amorphous GeSe, reaction Ge-Se + HF → Ge-F + H-Se of one molecule with one Ge-Se bond, at one 2.4 Å bond picked as typical, with the attacked Ge bonded to 2 Se and 2 Ge, and the leaving Se to 2 Ge at an angle of 96° to the bond, in the product by r²SCAN+rVV10 (remark: a learned potential made the glass; the attacked bond doesn't fully break) -> Ge–Se distance (attacked atom to leaving atom) 2.62 angstrom, distance of the molecule's fluorine atom from the attacked germanium atom 1.86 angstrom, distance between the F of the molecule and the transferred H 4.01 angstrom, Se···H distance (leaving atom to transferred atom) 1.55 angstrom